DFT results

* a free-standing (110) film of 6 cation layers cut from tetragonal (P42/nmc) HfO2, indexed on a 3.6 × 3.6 × 5.2 Å cell, with 1 HF taken up on each face per 26 Å² cell: r2SCAN+rVV10 (remark: not checked against measurements; it may have no barrier to the lower form; only metastable) effective coordination number in cation layer 1 from the surface, averaged over both faces 6.2, effective coordination number in cation layer 2 from the surface, averaged over both faces 7.1, effective coordination number in cation layer 3 from the surface, averaged over both faces 6.7
* a free-standing (001) film of 2 cation layers cut from polar orthorhombic (Pca21) Hf0.5Zr0.5O2, polar axis c, Hf and Zr in alternate planes, with 1 × (OH⁻ added on the positive face and H⁺ added on the negative face) per 26 Å² cell: r2SCAN+rVV10 (remark: not checked against measurements; it may have no barrier to the lower form; only metastable) effective CN in cation plane 1, counted from the surface toward which the polarization points 5.4, effective CN in cation plane 2, counted from the surface toward which the polarization points 5.6
* slab model of the monoclinic ZrO2 (001) surface (P21/c, free-standing, 6 cation layers), 1×2 surface cell, no adsorbates: r2SCAN+rVV10 (remark: not checked against measurements) effective coordination number in cation layer 1 from the surface, averaged over both faces 4.9, effective coordination number in cation layer 2 from the surface, averaged over both faces 6.5, effective coordination number in cation layer 3 from the surface, averaged over both faces 6.7
* unsupported (11-20) slab of corundum-type α-Al2O3 (space group R-3c) containing 6 cation layers, planes indexed in a 4.8 × 4.8 × 13.0 Å lattice, strained by +2% along both in-plane axes, bare surfaces: r2SCAN+rVV10 (remark: not checked against measurements) effective coordination number in cation layer 1 from the surface, averaged over both faces 4.4, effective coordination number in cation layer 2 from the surface, averaged over both faces 5.8, effective coordination number in cation layer 3 from the surface, averaged over both faces 5.8
* free-standing rutile (P42/mnm) SnO2(110) slab with 4 cation layers, pristine surface: r2SCAN+rVV10 (remark: not checked against measurements) effective coordination number in cation layer 1 from the surface, averaged over both faces 5.3, effective coordination number in cation layer 2 from the surface, averaged over both faces 6.0
* freestanding (001) film of orthorhombic TiO2 (brookite, space group Pbca) with a thickness of 3 cation layers, indexing cell: 9.2 × 5.4 × 5.1 Å, adsorbates: none: r2SCAN+rVV10 (remark: not checked against measurements; it may have no barrier to the lower form; only metastable) effective coordination number in cation layer 1 from the surface, averaged over both faces 4.3, effective coordination number in cation layer 2 from the surface, averaged over both faces 5.9
* a free-standing (01-11) film of 6 cation layers cut from hexagonal (P-3m1) La2O3, indexed on a 3.9 × 3.9 × 6.1 Å cell, at -2% biaxial strain, bare: r2SCAN+rVV10 (remark: not checked against measurements) effective coordination number in cation layer 1 from the surface, averaged over both faces 5.2, effective coordination number in cation layer 2 from the surface, averaged over both faces 6.0, effective coordination number in cation layer 3 from the surface, averaged over both faces 5.9
* 10-cation-layer free-standing (11-20) slab of hexagonal wurtzite AlN (P63mc), uncapped, biaxial strain: -2%: r2SCAN+rVV10 (remark: not checked against measurements) effective coordination number in cation layer 1 from the surface, averaged over both faces 3.0, effective coordination number in cation layer 2 from the surface, averaged over both faces 4.0, effective coordination number in cation layer 3 from the surface, averaged over both faces 4.0, effective coordination number in cation layer 4 from the surface, averaged over both faces 4.0, effective coordination number in cation layer 5 from the surface, averaged over both faces 4.0